Task: estimate the DFT-r2SCAN result for strontium aluminum niobium oxide (Sr₂AlNbO₆) (space group P4/mmm) (-3% biaxial strain in the (100) plane, other dimensions held) (remark: doubtful).
Answer: average electron effective mass 0.42 mₑ

Task: estimate the DFT (LDA) result for yttrium scandium aluminum oxide (YScAl₂O₆) (space group P-3m1) (-2.4% biaxial strain in the (10-10) plane).
Answer: theoretical band gap 3.96 eV

Task: estimate the MACE-MPA-0 (machine-learned potential) result for scandium gallium aluminum oxide (Sc₂GaAlO₆) (space group Cm).
Answer: wavenumber of the lowest-lying optical phonon at the Brillouin zone centre (negative if imaginary) 105.2 cm-1

Q: What does PBE+U give for KNa2Co2O4 (space group Fdd2)?
A: The lattice parameter a is 5.402 Å, the cell parameter along the b axis is 11.04 Å and the cell length c is 17.11 Å.

Q: What does DFT (LDA) give for Hf₂O₁₂Si₂SnZr (space group C2) (-2% uniaxial strain along [010])?
A: The V/N is 19.9 Å³/atom.

Task: estimate the DFT-r2SCAN result for Fe5Ni3 (space group Cmmm).
Answer: near-Fermi-level density of states (DOS, window half-width ≈ 0.2 eV) 0.709 states/eV per atom, near-E_F spin polarization -63.13 % and largest atomic spin magnetic moment 2.693 Bohr magnetons

Q: What does DFT-PBE give for GeO₆SnZn₂ (space group R3) (-1.5% biaxial strain in the (0001) plane)?
A: The V/N is 10.6 Å³/atom.

Q: What does DFT-r2SCAN give for MgCu2SiSe4 (space group Pmn21) (-3% uniaxial strain along [100])?
A: The longest Mg–X distance (X = first-shell neighbor) is 2.582 Å and the average transverse strain is 0.967 %.